First-principles data

DFT (r2SCAN) run on Ruddlesden-Popper Al₂Sm₂SrO₇, at 300 K finished: ω at 50% κph accumulation = 80 cm^-1, ω at 90% κph accumulation = 459 cm^-1
DFT (r2SCAN) run on Y6RhO12 (space group R-3), at 300 K finished: ω at 50% κph accumulation = 61 cm^-1, ω at 90% κph accumulation = 158 cm^-1
DFT (r2SCAN) run on aluminum chromium sulfide (Al₂CrS₄) (space group P-1, triclinic), at 300 K finished: ω at 50% κph accumulation = 112 cm^-1, ω at 90% κph accumulation = 279 cm^-1
r2SCAN+rVV10 run on Zn2GeTe4 (space group I-42m), at 600 K finished: ω at 50% κph accumulation = 29 cm^-1, ω at 90% κph accumulation = 63 cm^-1
DFT (r2SCAN) run on Ti (space group P6/mmm, hexagonal), at 300 K finished: ω at 50% κph accumulation = 170 cm^-1, ω at 90% κph accumulation = 230 cm^-1
DFT (r2SCAN) run on yttrium magnesium vanadium sulfide (Y₃Mg₂VS₈) (space group R-3m, rhombohedral), at 600 K finished: ω at 50% κph accumulation = 44 cm^-1, ω at 90% κph accumulation = 105 cm^-1
DFT (r2SCAN) run on Dy-211 (CuDy₂BaO₅), at 300 K finished: ω at 50% κph accumulation = 50 cm^-1, ω at 90% κph accumulation = 142 cm^-1
DFT (r2SCAN) run on liberite (BeLi₂SiO₄), at 300 K finished: ω at 50% κph accumulation = 114 cm^-1, ω at 90% κph accumulation = 238 cm^-1